Computed values

B₂CdMg₂ (space group #166) was studied in r²SCAN, where its formation enthalpy equals -0.13 eV atom⁻¹.
Within r²SCAN, Cl₂F₄K₂Mn (space group #139) is found to have a formation enthalpy of -2.57 eV atom⁻¹.
Within GGA-PBE, B₂Ir₄LaOs₂ (space group #139) is found to have a formation enthalpy of -0.30 eV atom⁻¹.
Within r²SCAN, F₆LuNaTl₂ (space group #225) is found to have a formation enthalpy of -3.11 eV atom⁻¹.
Within r2SCAN+D4, rhombohedral arsenic telluride is found to have a formation enthalpy of 0.02 eV atom⁻¹. As measured, As2Te3 (monoclinic, C2/m) has a formation enthalpy of -37.7 kJ/mol, or -0.0781 eV/atom (298.15 K).
Na2Ni2O4I (space group C2/m) was studied in r²SCAN, where its formation enthalpy equals -1.26 eV atom⁻¹.
SbPO4 (space group P21/m) was studied in r2SCAN+rVV10, where its formation enthalpy equals -2.07 eV atom⁻¹.
Within r²SCAN, Ge₃LaOs (space group #107) is found to have a formation enthalpy of -0.56 eV atom⁻¹.
Within r²SCAN, SrCu2 (space group I41/amd) is found to have a formation enthalpy of -0.03 eV atom⁻¹.
FeNb₂P₃ (space group #167) was studied in GGA-PBE, where its formation enthalpy equals -0.62 eV atom⁻¹.
Within r²SCAN, dizirconium silicide (space group #140) is found to have a formation enthalpy of -0.83 eV atom⁻¹. In experiments on it, the formation enthalpy is -50 kcal/mol (CuAl2 type, 298 K).
Within r²SCAN, Pt₂ScSn₂ (space group #164) is found to have a formation enthalpy of -0.78 eV atom⁻¹.
B₃Cd₅FO₉ (space group #8) was studied in r2SCANh, where its formation enthalpy equals -1.99 eV atom⁻¹.
molybdenum pentoxide (space group #65) was studied in GGA-PBEsol, where its formation enthalpy equals -1.99 eV atom⁻¹.
Within r2SCAN+U, vanadium ferrite (space group #4) is found to have a formation enthalpy of -1.89 eV atom⁻¹.
Within r2SCAN+rVV10, Ba₂CoSe₆Ta (space group #58) is found to have a formation enthalpy of -1.36 eV atom⁻¹.
BiCsF₆Pb (space group #156) was studied in r²SCAN, where its formation enthalpy equals -2.65 eV atom⁻¹.
Within r²SCAN, AlAuTi (space group #194) is found to have a formation enthalpy of -0.56 eV atom⁻¹.
Within r²SCAN, BiIn₂KO₆ (space group #12) is found to have a formation enthalpy of -1.51 eV atom⁻¹.
Ag₄F₅Li₃ (space group #164) was studied in r²SCAN, where its formation enthalpy equals -2.00 eV atom⁻¹.
Within r2SCAN+rVV10, AuLuTe₂ (space group #113) is found to have a formation enthalpy of -0.93 eV atom⁻¹.
Within r²SCAN, AsBeHf₂Ru₄ (space group #123) is found to have a formation enthalpy of -0.50 eV atom⁻¹.
MgCrN2 (space group I-42d) was studied in GGA-PBE, where its formation enthalpy equals -0.60 eV atom⁻¹.
Within r2SCAN+U, NaLiMn2O6 (space group C2/c) is found to have a formation enthalpy of -1.59 eV atom⁻¹.
F₆InTl₃ (space group #225) was studied in HSE, where its formation enthalpy equals -2.12 eV atom⁻¹.
Within r²SCAN, AgBa₂NaO₄ (space group #123) is found to have a formation enthalpy of -1.87 eV atom⁻¹.
Within r²SCAN, Lu₃N₄Ta (space group #221) is found to have a formation enthalpy of -1.79 eV atom⁻¹.
Within r2SCANh, AlK₂NaP₂ (space group #72) is found to have a formation enthalpy of -0.72 eV atom⁻¹.
Within r2SCAN+U, Al₃Co₃Cr₂O₁₂ (space group #146) is found to have a formation enthalpy of -2.30 eV atom⁻¹.
double perovskite strontium copper tellurate was studied in r2SCAN+rVV10, where its formation enthalpy equals -2.10 eV atom⁻¹.
La₆Ni₆P₁₇ (space group #217) was studied in r²SCAN, where its formation enthalpy equals -1.04 eV atom⁻¹.
Within r²SCAN, Hf₂Ir₉Nb₃Ni₆ (space group #166) is found to have a formation enthalpy of -0.57 eV atom⁻¹.